Computed values

Calculations on orthorhombic NaBP2O7 [Aem2] with HSE yield a calculated bandgap energy of 7.68 eV.

Calculations on tetragonal HfGePo [P4/nmm] with rev-vdW-DF2 yield a calculated bandgap energy of 0.00 eV.